DFT results

2H-tungsten disulphide (P6$_{3}$/mmc), complex formed by interstitial H and C at the S position, 2H polytype, at the measured lattice, charge -1, atom: W with 1 C at 2.11 Å and 5 S at 2.40 to 2.41 Å, 2.1 Å from the defect by PBEsol ΔSCF on r2SCAN geometries (remark: such values missed their lab check, which had only other elements) -> core-level W 4f binding-energy shift (relative to the perfect crystal) -0.69 eV
2H-tungsten diselenide, Ta at the W position, 2H polytype, at the measured lattice, charge -1, atom: W with 6 Se at 2.52 to 2.53 Å, 3.3 Å from the defect by HSE06 ΔSCF on r2SCAN geometries (remark: such values missed their lab check, which had only other elements) -> core-level W 4f binding-energy shift (relative to the perfect crystal) -0.47 eV